Compound	Symmetry	Theory	⟨dNN⟩ for Se [Å]
ZnPSe2S	P-1	HSE06+D3	2.184